{"compound": "intermetallic BaCaAl8", "space_group": "Cmmm", "method": "MACE-MPA-0 (machine-learned potential)", "formation enthalpy [eV atom⁻¹]": -0.21}
{"compound": "rock-salt PbTe", "space_group": "Fm-3m", "experiment": "shear modulus 22 GPa (cubic, polycrystal, 293 K, isotropic average from single-crystal data), Young's modulus 58 GPa, C11 107.95 GPa (altaite, 298 K), C12 7.64 GPa (single crystal, 303.2 K), C44 13 GPa (altaite, 298 K)", "method": "r2SCAN+rVV10", "Voigt–Reuss–Hill shear modulus [GPa]": 27.74, "VRH-averaged elastic modulus E [GPa]": 69.14, "C11 [GPa]": 126.0, "C12 [GPa]": 5.08, "C44 [GPa]": 15.46}
{"compound": "CaTa2O6 (calcium tantalum oxide)", "space_group": "P42/mnm", "method": "PBE+U", "m_e* [m_0]": 2.33}
{"compound": "ZrTaC2 (zirconium tantalum carbide)", "space_group": "R-3m", "system": "+2% uniaxial strain along [0001], other dimensions held", "method": "MACE-MPA-0 (machine-learned potential)", "total energy per atom referenced to zero strain [meV atom⁻¹]": 8.838, "uniaxial normal stress (compression negative) [GPa]": 11.49}
{"compound": "Hf3ZrO8 (hafnium zirconium oxide)", "space_group": "Amm2", "method": "r2SCAN", "volume [A^3/atom]": 11.0}
{"compound": "CdZn5O6 (cadmium zinc oxide)", "space_group": "Cm", "system": "-0.8% uniaxial strain along [001]", "method": "PBEsol", "longest O bond length in the first coordination shell [Å]": 2.174, "mean ε_trans [%]": 0.320}
{"compound": "Co2PtNi5", "space_group": "P4/mmm", "method": "PET-OMat-S (machine-learned potential)", "lowest optical-branch frequency at the BZ center (negative for an imaginary mode) [cm^-1]": 118.0}
{"compound": "Ge3SSe2", "space_group": "P-3m1", "method": "MACE-MPA-0 (machine-learned potential)", "compression modulus [GPa]": 64}
{"compound": "intermetallic Fe2Co3Pd3", "space_group": "P4mm", "method": "PBEsol", "total magnetic moment per atom [μ_B/atom]": 1.47}
{"compound": "intermetallic PtAl3", "space_group": "P4/mmm", "method": "PBEsol", "electronic density of states near the Fermi level (within about 0.2 eV) [states/eV per atom]": 0.329, "Fermi velocity averaged over the Fermi surface [10⁵ m/s]": 8.420}
{"compound": "TaWAl4", "space_group": "Cmmm", "system": "on the lattice of TaWSi4", "method": "PBEsol", "electronic density of states near the Fermi level (within about 0.2 eV) [states/eV per atom]": 0.873}
{"compound": "NbSb2TaTe8", "system": "freestanding sheet", "method": "HSE06", "calculated band gap [eV]": 0.00}
{"compound": "Ba2TiSnO6", "space_group": "Fm-3m", "system": "at 8 GPa", "method": "GW (G0W0 from PBE)", "calculated minimum direct band gap [eV]": 5.110}
{"compound": "intermetallic Ti3Ni5", "space_group": "Im-3m", "method": "EAM (force field)", "compression modulus [GPa]": 127}
{"compound": "InLiO (indium lithium oxide)", "space_group": "P4/mmm", "system": "+1.5% biaxial strain in the (001) plane", "method": "PBEsol", "volume [A^3/atom]": 13.6}
{"compound": "SrRuO3", "space_group": "I4/mcm", "system": "-0.8% biaxial strain in the (001) plane", "experiment": "unstrained SrRuO3 (orthorhombic): saturation moment per atom 0.28 μB (low temperature)", "method": "PBE", "total magnetic moment per atom [μ_B/atom]": 0.37}